According to r2SCAN+rVV10, Ba2MgHfS5 in #36 has a G of 26.3 GPa, a Young's modulus E of 66.7 GPa, a Poisson ratio (ν) of 0.27, a volumetric mass density of 4.68 g/cm³, a bulk modulus −V(∂P/∂V) of 47.1 GPa and an A_U of 0.56.
At the r2SCAN meta-GGA level, TiFeRuSi in F-43m shows a G of 149 GPa, a Young's modulus E of 373 GPa, a Poisson ratio (ν) of 0.26, a volumetric mass density of 7.84 g/cm³, a bulk modulus −V(∂P/∂V) of 254 GPa and an A_U of 0.03.